Simulation summary

| Crystal | Case | Method | Remark | Result |
|---|---|---|---|---|
| Eu-doped m-Hf0.5Zr0.5O2 (P21/c), 18.8 cat% Eu, with 4.69% compensating O vacancies | stress-free, one quasi-random Hf13Zr13Eu6O61 cell | r2SCAN+rVV10 | - | ε_r^S (static, mean) 18.1; lowest principal static dielectric constant at constant strain 16.0; middle eigenvalue of the static dielectric tensor at fixed strain 18.8; largest principal static relative permittivity ε^S 19.7 |
| P21/c monoclinic HfO2 with 3.12% Al and 3.12% Gd cation-site substitution and 1.56% compensating O-site vacancies | stress-free, one quasi-random Hf30AlGdO63 cell | HSE06 | - | ε_r^S (static, mean) 17.1; lowest principal static dielectric constant at constant strain 14.9; middle eigenvalue of the static dielectric tensor at fixed strain 17.9; largest principal static relative permittivity ε^S 18.6 |
| tetragonal (P42/nmc) HfO2 with Sc on 12.5% of the cation sites and compensating vacancies on 3.12% of the O sites | clamped to the polar phase's (111) plane at -2% biaxial strain, in its own lowest orientation, one quasi-random Hf28Sc4O62 cell | LDA | the same calculation in r2SCAN+rVV10 missed its lab check; the tetragonal cell is distorted, and is tetragonal only on average | ε_r^S (static, mean) 28.1; out-of-plane static permittivity at fixed strain, fourfold axis about 55° from the film normal 30.0; lowest principal static dielectric constant at constant strain 22.2; middle eigenvalue of the static dielectric tensor at fixed strain 27.9; largest principal static relative permittivity ε^S 34.1 |
| cerium-doped HfO2 in the polar Pca2_1 phase, Ce on 3.12% of cation sites | stress-free, one quasi-random Hf31CeO64 cell | LDA | - | ε_r^S (static, mean) 21.7; low-frequency dielectric constant along [100], the long axis, at constant strain 19.5; κ along b (static, fixed strain) 24.0; static k value along the polar c axis at fixed strain 21.7 |
| tetragonal polymorph of HfO2 (P42/nmc) with 6.25% of its cation sites taken by Al and 6.25% by Nb | clamped to the polar phase's (001) plane at -2% biaxial strain, in its own lowest orientation, one quasi-random Hf28Al2Nb2O64 cell | PBEsol | the same calculation in r2SCAN+rVV10 missed its lab check; the tetragonal cell is distorted, and is tetragonal only on average | ε_r^S (static, mean) 28.0; mechanically clamped static dielectric constant in the film's thickness direction, with the fourfold axis in that direction 18.3; lowest principal static dielectric constant at constant strain 18.2; middle eigenvalue of the static dielectric tensor at fixed strain 28.3; largest principal static relative permittivity ε^S 37.5 |
| charge-compensated La-doped tetragonal HfO2 (P42/nmc) with La on 6.25% of cation sites and vacancies on 1.56% of O sites | clamped to the polar phase's (111) plane at +2% biaxial strain, in its own lowest orientation, one quasi-random Hf30La2O63 cell | r2SCAN+rVV10 | this method missed its lab check; the tetragonal cell is distorted, and is tetragonal only on average | ε_r^S (static, mean) 28.8; out-of-plane static permittivity at fixed strain, fourfold axis about 55° from the film normal 23.9; lowest principal static dielectric constant at constant strain 21.3; middle eigenvalue of the static dielectric tensor at fixed strain 27.7; largest principal static relative permittivity ε^S 37.4 |
| polar orthorhombic (Pca21) ZrO2 with Y on 6.25% of the cation sites and compensating vacancies on 1.56% of the O sites | (111) film at +1% biaxial strain, one quasi-random Zr30Y2O63 cell | r2SCAN+rVV10 | not checked against measurements | ε_r^S (static, mean) 26.8; static dielectric constant perpendicular to the film plane at constant strain 26.1; mean high-frequency relative permittivity 4.96; low-frequency dielectric constant along [100], the long axis, at constant strain 21.8; κ along b (static, fixed strain) 27.9; static k value along the polar c axis at fixed strain 30.7 |
| lanthanum–gallium co-doped tetragonal Hf0.5Zr0.5O2 (P42/nmc), on 6.25% and 6.25% of cation sites respectively, with 3.12% of O sites vacant as compensation | stress-free, one quasi-random Hf14Zr14La2Ga2O62 cell | HSE06 | the same calculation in r2SCAN+rVV10 missed its lab check; the tetragonal cell is distorted, and is tetragonal only on average; the cell is held, and may deform if free | ε_r^S (static, mean) 32.1; lowest principal static dielectric constant at constant strain 25.4; middle eigenvalue of the static dielectric tensor at fixed strain 32.3; largest principal static relative permittivity ε^S 38.8 |